Calculated properties

When the reaction C3H8ClSi* + H2O → SiMe3Cl + OH* at a full inhibitor layer of chlorotrimethylsilane (bound by SiMe3Cl → SiC3H8Cl* + ½ H2; 2.5 per nm²) on clean ruthenium (0001) surface (1.57 nm² surface unit cell) is calculated with r2SCAN+rVV10 (remark: this method missed its lab check on layers' densities and losses; a barrierless path may exist; a higher saddle may lie on the way; other bonds change too; some of the layer's molecules broke further as it was packed), the ETS relative to the separated reactants is -0.21 eV and the largest local barrier along the path, from an on-path minimum is 0.67 eV.